Calculated properties

compound; symmetry; case; functional; remark; result
Cu4Pt2Ba; I4/mmm, No. 139; -; HSE03; without LO-TO splitting; highest Γ-point phonon frequency 208 1/cm
PtCd3; P4/mmm; -; LDA; -; mean density of states in a window of roughly ±0.2 eV centred on E_F 0.312 states/eV per atom
TaZrBa2O6; Fm-3m, No. 225; in the unit cell of Ba2TiTaO6; LDA; -; mean density of states in a window of roughly ±0.2 eV centred on E_F 0.165 states/eV per atom
LaSr2NaSe4; P2/m, No. 10; -; r2SCAN; -; atomic volume 29.6 Å³/atom
Ni4CuRh3; P4/mmm, No. 123; in the unit cell of Rh3CuAl4; r2SCAN; -; magnetic moment per atom 0.86 μB per atom
AlB2-type NbB2; -; -; vdW-DF3-opt2; -; atomic volume 9.2 Å³/atom
ordered Ag2Te0.75Se0.25; P1, No. 1; -; r2SCAN; -; atomic volume 22.6 Å³/atom
BiCdCaNa; F-43m, No. 216; -; HSE06; -; "unit cell dimension a 7.725 Å; mass per unit volume 5.539 g cm⁻³; ⟨d_NN⟩ 3.345 Å"